Compound & Space group & Functional & Result \\
\hline
Cu$_{5}$AuGa$_{2}$ & I4/mmm & r2SCAN meta-GGA & 3d-projected electron count per Cu site in the occupied bands 9.7; E$_{F}$-referenced center of mass of the occupied Cu 3d partial DOS -3.27 eV; 5d-projected electron count per Au site in the occupied bands 9.6; E$_{F}$-referenced center of mass of the occupied Au 5d partial DOS -5.76 eV; 4s-projected electron count per Ga site in the occupied bands 1.4; E$_{F}$-referenced center of mass of the occupied Ga 4s partial DOS -7.14 eV \\
NaTmS$_{2}$ & R$\bar{3}$m & r2SCAN meta-GGA & 5d-projected electron count per Tm site in the occupied bands 1.8; 3p-projected electron count per S site in the occupied bands 4.9; centre of gravity of the occupied S 3p states with respect to the top of the valence band -1.65 eV \\